Calculated properties

[GGA-PBE] Ba2S5Y2 [No. 12]: heat of formation = -2.09 eV per atom
[r²SCAN] CaMnO4 [No. 141]: heat of formation = -2.15 eV per atom
[r2SCAN+rVV10] TiCl3 [Immm]: heat of formation = -1.79 eV per atom [expt.: TiCl3 (phase not stated): formation enthalpy = -165 kcal/mol (298 K)]
[r²SCAN] ordered GeSe0.5S1.5 [No. 5]: heat of formation = -0.37 eV per atom
[r²SCAN] C3Fe7 [No. 186]: heat of formation = 0.20 eV per atom
[r²SCAN] S2SbTl [No. 2]: heat of formation = -0.41 eV per atom
[GGA-PBE] NaGd3F10 [R3m]: heat of formation = -3.82 eV per atom
[GGA-PBE] hexagonal In2S4Zn [No. 186]: heat of formation = -0.58 eV per atom